Relaxed structures from a DFT study of these cases:
- O on N's site with added H near the interface of Al2O3 on GaN(0001)
- O on N's site near the interface of Al2O3 on GaN(0001)

They can include metastable forms and reference structures, such as a clean host or a free molecule. Learned potentials proposed many of the starting structures, and made any amorphous part.

A periodic cell (Al52Ga75H4N74O80, charge -1), relaxed in HSE06:
285
Lattice="11.4785 0 0 -0.4415 11.47 0 -0.3313 -0.3754 23.6772" pbc="T T T"
N 7.871 5.496 0.031
N 0.8 10.086 0.032
N 8.747 2.455 0.112
N 2.54 3.994 0.058
N 10.952 4.777 0.096
N 4.768 6.257 0.14
N 6.971 8.555 0.145
N 6.549 0.178 0.234
N 0.345 1.682 0.199
N 1.697 7.059 0.231
N 3.92 9.384 0.158
N 10.055 7.832 0.281
N 9.164 10.889 0.28
Ga 5.165 1.485 0.682
Ga 2.165 2.195 0.717
Ga 7.362 3.739 0.68
Ga 2.551 10.627 0.744
Ga 10.483 3.005 0.772
Ga 4.314 4.474 0.756
Ga 1.227 5.223 0.759
Ga 9.588 6.003 0.797
Ga 6.566 6.749 0.773
Ga 3.515 7.582 0.763
Ga 0.351 8.354 0.828
Ga 5.679 9.833 0.824
Ga 10.975 11.332 0.812
Ga 8.309 0.73 0.859
Ga 8.694 9.082 0.887
N 5.185 1.444 2.666
N 2.119 2.204 2.68
N 10.506 2.965 2.718
N 7.399 3.731 2.673
N 4.305 4.498 2.716
N 1.22 5.231 2.676
N 9.622 6.017 2.739
N 6.545 6.787 2.725
N 3.496 7.587 2.671
N 2.539 10.619 2.704
N 10.964 11.36 2.747
N 8.295 0.694 2.78
N 0.375 8.31 2.767
N 8.735 9.092 2.801
N 5.663 9.863 2.756
Ga 1.734 7.013 3.237
Ga 5.638 3.221 3.338
Ga 6.513 0.19 3.372
Ga 3.429 0.932 3.355
Ga 0.361 1.69 3.369
Ga 8.732 2.487 3.376
Ga 2.544 3.991 3.4
Ga 10.95 4.75 3.373
Ga 7.854 5.503 3.366
Ga 4.769 6.281 3.378
Ga 10.068 7.8 3.418
Ga 6.967 8.568 3.409
Ga 3.878 9.36 3.352
Ga 0.801 10.09 3.44
Ga 9.185 10.882 3.409
O 2.329 6.517 4.907
N 6.515 0.182 5.319
N 3.42 0.902 5.311
N 0.342 1.678 5.322
N 8.744 2.472 5.329
N 5.645 3.215 5.295
N 10.958 4.75 5.319
N 7.889 5.502 5.313
N 4.883 6.271 5.327
N 9.992 7.829 5.344
N 6.955 8.601 5.348
N 3.861 9.341 5.305
N 2.529 3.938 5.352
N 0.76 10.07 5.369
N 9.175 10.892 5.352
Ga 5.174 1.442 5.947
Ga 7.408 3.74 5.949
Ga 4.305 4.502 5.912
Ga 3.519 7.541 5.927
Ga 8.286 0.688 5.964
Ga 2.102 2.182 5.981
Ga 10.524 2.97 5.971
Ga 1.215 5.374 5.976
Ga 9.644 6.038 5.964
Ga 6.599 6.792 5.961
Ga 8.731 9.108 5.983
Ga 5.624 9.87 5.954
Ga 2.513 10.59 5.978
Ga 10.95 11.363 6
Ga 0.378 8.153 6.053
N 8.284 0.678 7.92
N 5.167 1.454 7.897
N 2.092 2.195 7.949
N 10.515 2.967 7.938
N 7.409 3.745 7.902
N 4.312 4.512 7.868
N 9.606 6.032 7.925
N 6.549 6.82 7.91
N 3.418 7.567 7.878
N 8.74 9.107 7.938
N 5.614 9.886 7.906
N 2.519 10.629 7.933
N -0.09 -0.074 7.961
N 1.223 5.264 7.974
N 0.291 8.367 8.065
Ga 6.502 0.206 8.549
Ga 8.735 2.463 8.532
Ga 5.629 3.239 8.496
Ga 2.568 3.981 8.531
Ga 4.767 6.299 8.478
Ga 1.641 7.083 8.542
Ga 6.963 8.626 8.518
Ga 3.845 9.361 8.531
Ga 3.416 0.929 8.583
Ga 0.341 1.684 8.627
Ga 10.908 4.764 8.571
Ga 7.847 5.531 8.559
Ga 10.035 7.805 8.612
Ga 0.769 10.111 8.641
Ga 9.187 10.888 8.583
N 5.627 3.261 10.429
N 4.777 6.326 10.408
N 6.48 0.254 10.501
N 3.395 0.932 10.545
N 8.735 2.466 10.474
N 2.598 3.981 10.506
N 7.808 5.537 10.526
N 6.978 8.677 10.454
N 3.843 9.38 10.479
N 9.21 10.896 10.538
N 0.338 1.649 10.634
N 10.869 4.755 10.556
N 1.693 7.039 10.56
N 10.043 7.758 10.573
N 0.799 10.045 10.614
Ga 7.385 3.725 11.047
Ga 1.221 5.227 10.989
Ga 10.468 2.943 11.135
Ga 4.371 4.563 11.063
Ga 6.506 6.878 11.062
Ga 3.48 7.589 11.076
Ga 8.76 9.121 11.102
Ga 5.62 9.928 11.053
Ga 8.272 0.685 11.163
Ga 5.142 1.53 11.162
Ga 2.118 2.224 11.2
Ga 0.331 8.247 11.234
Ga 2.535 10.623 11.216
Ga 9.525 6.024 11.277
Ga -0.518 11.287 11.307
H 8.302 0.664 12.705
O 1.088 5.037 12.83
O 6.585 7.391 12.833
O 4.805 1.937 12.941
O 7.31 3.383 12.876
O 4.753 4.776 12.921
O 3.886 7.511 12.882
O 9.065 8.979 12.937
O 5.333 9.994 12.875
O 1.835 2.467 13.049
O 10.387 3.012 13.081
O 9.024 6.14 13.146
O -0.257 10.725 13.111
O 2.56 10.85 13.112
O 0.219 7.867 13.169
Al 5.596 3.31 13.739
Al 8.141 7.678 13.661
Al 0.503 3.597 13.779
Al 5.297 8.38 13.797
Al 8.718 2.908 13.88
Al 4.024 6.077 13.911
Al 0.828 6.386 13.927
Al 4.173 10.885 13.935
Al 10.57 9.213 14.063
Al 1.126 11.15 14.312
Al 2.825 2.414 14.538
O 8.644 1.337 14.75
O -0.298 5.247 14.824
O 2.421 6.207 14.754
Al 9.33 5.743 14.917
O 6.966 8.619 14.855
O 5.517 0.47 15.013
O 4.113 3.59 15.009
O 4.256 9.416 14.973
O 5.08 6.861 15.057
O 9.638 7.628 15.112
O 0.408 0.797 15.171
O 3.022 0.771 15.245
O 6.643 2.98 15.227
O 8.965 4.023 15.181
O 0.712 9.643 15.243
O 9.446 10.251 15.225
Al 10.137 0.507 15.361
O 1.336 3.161 15.359
Al 7.011 1.175 15.582
O 7.521 5.942 15.673
Al 7.966 9.636 15.937
Al 6.497 7.323 16.121
Al 7.459 4.22 16.292
Al 4.486 0.845 16.5
Al 2.417 6.488 16.504
O 7.249 11.09 16.542
Al 0.615 1.972 16.631
Al -0.164 5.056 16.621
Al 4.348 3.958 16.734
Al 4.066 9.153 16.659
O 10.317 1.442 16.834
O 2.578 8.216 16.842
O 0.751 6.473 16.913
Al 0.974 9.109 16.892
O 9.729 5.823 16.96
Al 9.615 7.608 17.022
O 7.968 8.278 17.084
O 6.144 1.43 17.2
O 3.817 2.37 17.305
O 5.322 8.051 17.349
O 5.923 4.514 17.381
O 3.239 5.221 17.413
O 10.771 8.894 17.441
O -0.024 3.55 17.506
O 3.972 10.749 17.454
O 8.506 3.817 17.772
Al 9.562 2.457 18.024
Al 7.148 0.359 18.063
O 1.477 1.39 18.114
O 1.551 9.858 18.475
O 8.494 1.179 18.748
Al 9.067 5.354 18.694
Al 3.335 2.334 19.003
O 9.7 7.214 18.997
Al 5.071 7.683 19.067
Al 10.273 9.304 19.122
Al 1.529 -0.014 19.204
Al 5.901 4.642 19.211
O 5.906 10.792 19.24
O 2.143 3.676 19.342
Al 4.086 10.656 19.349
O -0.633 11.018 19.322
Al 0.315 3.458 19.374
O 10.711 4.953 19.448
Al 2.93 5.324 19.369
O 4.652 6.015 19.422
O 3.743 8.815 19.419
O 8.681 10.119 19.352
O 10.556 2.196 19.501
O 1.678 6.645 19.461
O 3.388 0.604 19.582
Al 1.938 8.45 19.648
Al 9.857 0.5 19.678
O 4.825 3.274 19.681
O 7.545 5.21 19.703
Al -0.195 6.662 19.807
O 6.496 8.103 19.936
Al 7.113 9.692 19.867
O 0.114 8.496 20.076
O 1.584 -0.277 21.135
O 0.544 3.622 21.296
O 3.056 5.128 21.289
O 3.977 10.631 21.304
O 9.317 0.627 21.408
O 6.736 2.084 21.351
O 3.41 2.279 21.527
O 5.819 4.771 21.515
O 10.78 6.314 21.545
O 2.041 8.661 21.46
Al 5.251 2.941 21.574
O 8.962 3.85 21.571
O 7.246 9.759 21.633
Al 3.164 0.455 21.684
Al 7.612 5.131 21.657
O 8.024 6.923 21.72
O 4.832 7.644 21.73
O 10.03 9.263 21.731
Al 0.48 9.598 21.767
Al 8.347 2.131 21.908
Al 2.244 3.638 21.855
Al 10.607 4.512 21.897
Al 6.636 8.07 21.892
Al 4.491 5.892 21.964
Al 3.67 9.014 21.989
Al 9.633 7.525 22.137
Al 8.769 10.476 22.143
H 6.254 -0.221 22.892
H -0.003 1.283 22.858
H 1.345 6.72 22.89
N 3.098 0.514 23.65
N 5.263 2.867 23.65

A periodic cell (Al52Ga75H4N74O80, charge -1), relaxed in HSE06:
285
Lattice="11.4785 0 0 -0.4415 11.47 0 -0.3313 -0.3754 23.6772" pbc="T T T"
N 7.86 5.502 0.026
N 0.791 10.095 0.022
N 8.74 2.462 0.102
N 2.525 4.008 0.064
N 10.952 4.791 0.113
N 6.961 8.56 0.141
N 6.54 0.178 0.223
N 0.335 1.693 0.181
N 4.749 6.27 0.155
N 1.683 7.068 0.249
N 3.906 9.372 0.176
N 10.043 7.839 0.279
N 9.155 10.895 0.272
Ga 5.159 1.49 0.665
Ga 2.157 2.197 0.694
Ga 7.353 3.743 0.667
Ga 4.311 4.473 0.739
Ga 2.543 10.635 0.733
Ga 8.299 0.737 0.846
Ga 10.474 3.013 0.764
Ga 1.223 5.242 0.787
Ga 9.574 6.009 0.792
Ga 6.556 6.756 0.764
Ga 3.487 7.581 0.804
Ga 0.337 8.369 0.819
Ga 5.669 9.836 0.821
Ga 10.965 11.345 0.792
Ga 8.683 9.091 0.877
N 5.184 1.45 2.653
N 2.111 2.208 2.663
N 10.499 2.979 2.713
N 7.393 3.735 2.664
N 4.306 4.496 2.7
N 1.226 5.268 2.738
N 9.609 6.022 2.741
N 6.529 6.793 2.722
N 2.538 10.63 2.696
N 10.951 11.381 2.733
N 8.287 0.698 2.77
N 3.439 7.571 2.75
N 0.35 8.339 2.765
N 8.721 9.098 2.8
N 5.647 9.862 2.755
Ga 3.432 0.944 3.338
Ga 5.639 3.22 3.329
Ga 4.766 6.272 3.35
Ga 1.673 7.052 3.314
Ga 6.506 0.194 3.365
Ga 0.352 1.705 3.355
Ga 8.723 2.491 3.367
Ga 2.552 3.978 3.352
Ga 10.934 4.755 3.379
Ga 7.837 5.502 3.356
Ga 10.05 7.807 3.384
Ga 6.953 8.574 3.402
Ga 3.868 9.371 3.365
Ga 0.796 10.126 3.395
Ga 9.177 10.891 3.397
N 6.517 0.187 5.315
N 3.425 0.936 5.299
N 0.347 1.699 5.315
N 8.735 2.473 5.324
N 5.641 3.228 5.291
N 2.542 3.991 5.313
N 10.942 4.757 5.335
N 7.85 5.518 5.31
N 4.754 6.288 5.306
O 1.665 7.051 5.325
N 10.063 7.807 5.337
N 6.961 8.589 5.345
N 3.861 9.359 5.319
N 0.786 10.107 5.342
N 9.183 10.884 5.345
Ga 4.316 4.498 5.936
Ga 11.384 -0.071 5.996
Ga 8.286 0.686 5.966
Ga 5.185 1.452 5.952
Ga 2.105 2.196 5.976
Ga 10.499 2.961 5.981
Ga 7.403 3.74 5.955
Ga 1.209 5.2 6.013
Ga 9.607 6.025 5.976
Ga 6.536 6.795 5.954
Ga 3.493 7.587 5.973
Ga 0.295 8.37 6.013
Ga 8.735 9.099 5.978
Ga 5.637 9.88 5.963
Ga 2.544 10.636 5.982
N 8.289 0.673 7.921
N 5.172 1.454 7.901
N 2.094 2.204 7.94
N 10.513 2.957 7.943
N 7.409 3.744 7.907
N 4.31 4.513 7.88
N 9.602 6.024 7.925
N 6.534 6.818 7.9
N 3.417 7.576 7.902
N 0.344 8.316 7.946
N 8.761 9.094 7.929
N 5.627 9.886 7.911
N 2.529 10.633 7.931
N -0.078 -0.09 7.954
N 1.213 5.266 7.963
Ga 8.733 2.456 8.544
Ga 5.632 3.236 8.513
Ga 4.766 6.298 8.5
Ga 6.973 8.621 8.521
Ga 3.86 9.373 8.55
Ga 6.508 0.208 8.562
Ga 3.42 0.937 8.59
Ga 0.345 1.676 8.636
Ga 2.57 3.978 8.557
Ga 10.896 4.749 8.593
Ga 7.837 5.53 8.565
Ga 1.671 7.058 8.586
Ga 10.056 7.789 8.597
Ga 0.787 10.094 8.625
Ga 9.19 10.884 8.584
N 5.628 3.259 10.443
N 4.779 6.324 10.423
N 6.482 0.255 10.514
N 3.396 0.929 10.549
N 8.737 2.46 10.484
N 2.599 3.978 10.518
N 7.809 5.537 10.53
N 6.986 8.673 10.455
N 3.85 9.379 10.491
N 9.214 10.89 10.534
N 0.34 1.637 10.637
N 10.869 4.747 10.568
N 1.694 7.031 10.569
N 10.066 7.756 10.552
N 0.8 10.021 10.591
Ga 1.218 5.216 11.011
Ga 10.47 2.931 11.149
Ga 7.389 3.723 11.057
Ga 4.374 4.561 11.082
Ga 6.51 6.877 11.073
Ga 3.486 7.591 11.092
Ga 8.771 9.115 11.096
Ga 5.628 9.929 11.066
Ga 8.278 0.678 11.173
Ga 5.14 1.528 11.178
Ga 2.117 2.216 11.207
Ga 2.535 10.618 11.216
Ga 9.529 6.023 11.283
Ga 0.336 8.239 11.261
Ga -0.513 11.274 11.302
H 8.316 0.646 12.714
O 1.094 5.029 12.847
O 6.581 7.398 12.84
O 7.309 3.373 12.884
O 4.765 4.784 12.934
O 3.882 7.515 12.895
O 9.073 8.97 12.931
O 5.33 10 12.886
O 4.781 1.95 12.955
O 1.834 2.458 13.052
O 10.391 3.004 13.095
O -0.249 10.708 13.104
O 2.555 10.844 13.108
O 9.02 6.144 13.151
O 0.221 7.856 13.18
Al 8.138 7.682 13.665
Al 5.598 3.314 13.752
Al 0.51 3.585 13.791
Al 5.294 8.388 13.808
Al 8.72 2.909 13.89
Al 4.027 6.08 13.922
Al 0.831 6.378 13.944
Al 4.164 10.893 13.945
Al 10.569 9.207 14.071
Al 1.126 11.141 14.31
Al 2.845 2.403 14.526
O 8.648 1.338 14.758
O -0.299 5.243 14.836
O 2.425 6.204 14.765
Al 9.329 5.747 14.921
O 6.967 8.626 14.859
O 5.526 0.474 15.014
O 4.117 3.593 15.013
O 4.251 9.423 14.98
O 5.081 6.87 15.066
O 9.638 7.633 15.115
O 0.415 0.79 15.174
O 3.038 0.757 15.237
O 6.646 2.982 15.235
O 8.963 4.029 15.186
O 0.71 9.635 15.244
O 9.444 10.254 15.221
Al 10.143 0.509 15.364
O 1.354 3.149 15.362
Al 7.016 1.178 15.589
O 7.52 5.948 15.678
Al 7.966 9.643 15.94
Al 6.498 7.33 16.127
Al 7.457 4.226 16.297
Al 4.493 0.845 16.502
Al 2.416 6.491 16.512
O 7.252 11.095 16.549
Al 0.625 1.975 16.631
Al -0.168 5.068 16.633
Al 4.345 3.958 16.738
Al 4.065 9.158 16.666
O 10.328 1.446 16.835
O 2.58 8.217 16.848
O 0.746 6.49 16.912
Al 0.971 9.102 16.893
O 9.725 5.831 16.965
Al 9.613 7.615 17.025
O 7.966 8.284 17.088
O 6.145 1.434 17.205
O 3.816 2.368 17.302
O 5.92 4.518 17.383
O 3.232 5.219 17.417
O 5.324 8.059 17.353
O 10.765 8.901 17.442
O -0.021 3.556 17.506
O 3.974 10.755 17.459
O 8.506 3.823 17.775
Al 9.566 2.465 18.02
Al 7.149 0.365 18.069
O 1.492 1.398 18.12
O 1.549 9.86 18.471
O 8.497 1.188 18.743
Al 9.06 5.362 18.697
Al 3.31 2.332 18.992
O 9.695 7.225 19.003
Al 5.066 7.687 19.068
Al 10.267 9.309 19.122
Al 1.526 -0.015 19.203
Al 5.891 4.648 19.21
O 5.905 10.799 19.244
O 2.132 3.684 19.346
O -0.637 11.024 19.312
Al 0.308 3.471 19.379
O 10.709 4.965 19.44
Al 2.927 5.326 19.371
O 4.645 6.021 19.419
O 3.74 8.82 19.416
O 8.677 10.127 19.351
Al 4.087 10.659 19.353
O 10.558 2.203 19.5
O 1.674 6.65 19.459
O 3.39 0.606 19.591
Al 1.938 8.454 19.647
Al 9.856 0.507 19.674
O 4.806 3.284 19.677
O 7.537 5.213 19.703
Al -0.197 6.67 19.808
O 6.492 8.105 19.936
Al 7.11 9.694 19.865
O 0.113 8.505 20.075
O 1.579 -0.277 21.125
O 6.734 2.107 21.333
O 0.534 3.634 21.3
O 3.047 5.138 21.292
O 3.973 10.627 21.31
O 9.311 0.634 21.402
O 3.396 2.288 21.528
O 5.806 4.784 21.516
O 10.778 6.322 21.547
O 2.037 8.659 21.462
Al 5.24 2.95 21.56
O 8.963 3.863 21.574
O 7.238 9.763 21.63
Al 3.16 0.46 21.67
Al 7.603 5.137 21.651
O 8.018 6.928 21.717
O 4.824 7.649 21.732
O 10.022 9.268 21.724
Al 0.474 9.6 21.757
Al 8.344 2.142 21.897
Al 2.233 3.647 21.855
Al 10.605 4.525 21.91
Al 6.628 8.075 21.887
Al 4.477 5.902 21.973
Al 3.661 9.012 22.002
Al 9.625 7.531 22.132
Al 8.761 10.483 22.134
H -0.02 1.296 22.839
H 6.247 -0.229 22.881
H 1.347 6.721 22.908
N 3.093 0.517 23.637
N 5.257 2.871 23.633

A periodic cell (Al52Ga75H4N74O80, net moment 1 μB), relaxed in HSE06:
285
Lattice="11.4785 0 0 -0.4415 11.47 0 -0.3313 -0.3754 23.6772" pbc="T T T"
N 7.861 5.5 0.035
N 0.793 10.091 0.031
N 8.741 2.459 0.107
N 2.526 4.007 0.071
N 10.954 4.788 0.117
N 6.963 8.558 0.147
N 6.54 0.176 0.228
N 0.337 1.691 0.187
N 4.749 6.269 0.163
N 3.906 9.369 0.181
N 1.684 7.066 0.259
N 10.045 7.836 0.286
N 9.156 10.892 0.275
Ga 5.16 1.487 0.666
Ga 2.159 2.195 0.694
Ga 7.355 3.74 0.666
Ga 4.313 4.471 0.74
Ga 2.545 10.632 0.732
Ga 8.301 0.734 0.845
Ga 10.475 3.011 0.763
Ga 1.223 5.239 0.787
Ga 9.575 6.006 0.792
Ga 6.558 6.753 0.763
Ga 3.488 7.579 0.805
Ga 0.338 8.366 0.822
Ga 5.67 9.833 0.819
Ga 10.965 11.342 0.791
Ga 8.684 9.089 0.877
N 5.186 1.446 2.657
N 2.113 2.206 2.667
N 10.503 2.977 2.716
N 7.396 3.732 2.668
N 4.308 4.493 2.705
N 1.228 5.267 2.746
N 9.612 6.019 2.745
N 6.531 6.791 2.725
N 2.541 10.627 2.7
N 10.954 11.378 2.735
N 8.29 0.695 2.772
N 3.44 7.568 2.758
N 0.354 8.335 2.772
N 8.724 9.095 2.802
N 5.649 9.859 2.757
Ga 3.435 0.942 3.336
Ga 5.642 3.217 3.327
Ga 4.769 6.269 3.347
Ga 1.675 7.048 3.308
Ga 6.509 0.191 3.362
Ga 0.354 1.702 3.353
Ga 8.726 2.488 3.364
Ga 2.555 3.975 3.351
Ga 10.935 4.751 3.378
Ga 7.839 5.5 3.353
Ga 10.051 7.803 3.381
Ga 6.956 8.571 3.398
Ga 3.872 9.37 3.362
Ga 0.799 10.124 3.393
Ga 9.179 10.888 3.394
N 6.519 0.184 5.312
N 3.427 0.936 5.298
N 0.35 1.696 5.314
N 8.74 2.471 5.322
N 5.643 3.226 5.29
N 2.543 3.992 5.313
N 10.945 4.757 5.334
N 7.851 5.516 5.308
N 4.753 6.287 5.305
O 1.667 7.047 5.329
N 10.069 7.803 5.335
N 6.965 8.586 5.343
N 3.861 9.357 5.317
N 0.79 10.103 5.34
N 9.187 10.881 5.343
Ga 5.189 1.449 5.949
Ga 4.32 4.495 5.933
Ga 11.388 -0.074 5.994
Ga 8.289 0.683 5.962
Ga 2.108 2.194 5.976
Ga 10.503 2.957 5.979
Ga 7.406 3.737 5.952
Ga 1.209 5.192 6.013
Ga 9.607 6.022 5.973
Ga 6.538 6.793 5.951
Ga 3.5 7.587 5.971
Ga 0.294 8.372 6.012
Ga 8.738 9.096 5.974
Ga 5.641 9.877 5.959
Ga 2.547 10.636 5.981
N -0.073 -0.095 7.949
N 8.294 0.669 7.914
N 5.175 1.451 7.896
N 2.097 2.202 7.935
N 10.52 2.954 7.939
N 7.414 3.74 7.901
N 4.313 4.511 7.873
N 9.606 6.021 7.919
N 6.538 6.814 7.894
N 3.42 7.572 7.894
N 0.35 8.31 7.938
N 8.766 9.09 7.923
N 5.63 9.881 7.904
N 2.533 10.631 7.925
N 1.218 5.265 7.955
Ga 8.737 2.453 8.54
Ga 5.637 3.233 8.508
Ga 4.771 6.295 8.496
Ga 6.977 8.617 8.518
Ga 3.864 9.37 8.546
Ga 6.513 0.204 8.556
Ga 3.424 0.935 8.588
Ga 0.35 1.672 8.635
Ga 2.576 3.975 8.554
Ga 10.898 4.746 8.59
Ga 7.84 5.527 8.562
Ga 1.676 7.055 8.585
Ga 10.06 7.786 8.594
Ga 0.792 10.091 8.623
Ga 9.195 10.881 8.58
N 5.632 3.257 10.433
N 4.782 6.322 10.415
N 6.99 8.669 10.448
N 6.488 0.25 10.503
N 3.399 0.928 10.543
N 8.742 2.458 10.476
N 2.601 3.978 10.51
N 7.814 5.535 10.523
N 10.071 7.754 10.543
N 3.853 9.377 10.482
N 9.22 10.887 10.527
N 0.346 1.636 10.631
N 10.875 4.745 10.559
N 1.699 7.03 10.56
N 0.804 10.018 10.583
Ga 1.223 5.216 11.011
Ga 10.474 2.929 11.148
Ga 7.393 3.72 11.053
Ga 4.379 4.558 11.078
Ga 6.514 6.874 11.072
Ga 3.492 7.589 11.089
Ga 8.775 9.112 11.094
Ga 5.633 9.925 11.063
Ga 8.282 0.675 11.168
Ga 5.149 1.524 11.169
Ga 2.122 2.215 11.21
Ga 2.54 10.616 11.214
Ga 9.533 6.022 11.28
Ga 0.339 8.237 11.26
Ga -0.509 11.271 11.301
H 8.322 0.641 12.708
O 1.095 5.032 12.841
O 6.589 7.396 12.834
O 4.8 1.938 12.941
O 7.315 3.371 12.876
O 4.766 4.777 12.925
O 3.888 7.51 12.888
O 9.081 8.965 12.923
O 5.333 9.997 12.878
O 1.837 2.463 13.05
O 10.393 3.006 13.085
O 9.03 6.14 13.14
O -0.242 10.708 13.097
O 2.559 10.84 13.1
O 0.229 7.854 13.169
Al 5.601 3.305 13.746
Al 8.146 7.68 13.664
Al 0.507 3.591 13.792
Al 5.3 8.385 13.807
Al 8.72 2.906 13.887
Al 4.034 6.075 13.918
Al 0.837 6.379 13.945
Al 4.169 10.893 13.94
Al 10.574 9.207 14.071
Al 1.132 11.14 14.312
Al 2.835 2.403 14.536
O 8.653 1.335 14.752
O -0.293 5.237 14.829
O 2.432 6.2 14.759
Al 9.334 5.742 14.917
O 6.971 8.625 14.853
O 5.529 0.472 15.011
O 4.119 3.586 15.005
O 4.257 9.422 14.975
O 5.088 6.867 15.058
O 9.642 7.628 15.107
O 0.417 0.786 15.176
O 3.038 0.752 15.229
O 6.653 2.979 15.226
O 8.969 4.025 15.182
O 0.709 9.629 15.238
O 9.447 10.251 15.216
Al 10.145 0.507 15.366
O 1.349 3.149 15.362
Al 7.021 1.175 15.586
O 7.527 5.947 15.669
Al 7.968 9.642 15.937
Al 6.504 7.328 16.124
Al 7.461 4.224 16.291
Al 4.499 0.842 16.499
Al 2.424 6.49 16.507
O 7.258 11.095 16.549
Al 0.623 1.975 16.636
Al -0.162 5.066 16.63
Al 4.346 3.956 16.731
Al 4.07 9.158 16.662
O 10.329 1.446 16.837
O 2.586 8.216 16.844
O 0.749 6.495 16.892
Al 0.974 9.093 16.889
O 9.731 5.828 16.963
Al 9.615 7.611 17.023
O 7.97 8.281 17.082
O 6.148 1.435 17.201
O 3.816 2.365 17.292
O 5.921 4.517 17.373
O 3.232 5.215 17.414
O 5.327 8.056 17.35
O 10.767 8.898 17.438
O -0.016 3.558 17.51
O 3.976 10.753 17.459
O 8.507 3.823 17.773
Al 9.564 2.463 18.023
Al 7.149 0.364 18.068
O 1.501 1.4 18.123
O 1.55 9.855 18.471
O 8.496 1.186 18.747
Al 9.061 5.359 18.698
Al 3.299 2.325 18.978
O 9.695 7.22 19.002
Al 5.068 7.684 19.065
Al 10.271 9.309 19.117
Al 1.528 -0.02 19.204
Al 5.89 4.642 19.199
O 5.906 10.797 19.245
O -0.634 11.024 19.31
Al 0.307 3.47 19.383
O 2.132 3.681 19.353
Al 2.927 5.324 19.372
O 4.646 6.017 19.42
O 3.742 8.817 19.423
O 8.681 10.123 19.362
Al 4.088 10.656 19.353
O 10.558 2.201 19.502
O 10.705 4.961 19.454
O 1.671 6.647 19.457
O 3.39 0.605 19.597
Al 1.938 8.45 19.648
Al 9.857 0.505 19.676
O 4.803 3.281 19.674
O 7.534 5.207 19.705
Al -0.199 6.668 19.813
O 6.49 8.104 19.94
Al 7.11 9.693 19.867
O 0.11 8.504 20.079
O 1.579 -0.281 21.132
O 6.731 2.103 21.343
O 0.535 3.627 21.308
O 3.045 5.139 21.299
O 3.974 10.625 21.317
O 9.314 0.633 21.407
O 3.401 2.286 21.543
O 5.804 4.779 21.529
O 2.035 8.654 21.467
Al 5.238 2.948 21.554
O 8.961 3.861 21.582
Al 7.601 5.133 21.648
O 10.78 6.322 21.555
O 7.239 9.76 21.635
Al 3.162 0.458 21.668
O 8.018 6.923 21.723
O 4.826 7.646 21.742
O 10.026 9.264 21.738
Al 0.473 9.595 21.758
Al 8.344 2.139 21.898
Al 2.235 3.645 21.855
Al 10.605 4.523 21.907
Al 6.629 8.072 21.886
Al 4.478 5.899 21.976
Al 3.661 9.008 22
Al 9.625 7.529 22.136
Al 8.763 10.48 22.134
H -0.017 1.294 22.845
H 6.245 -0.231 22.886
H 1.348 6.718 22.918
N 3.093 0.515 23.644
N 5.259 2.869 23.645
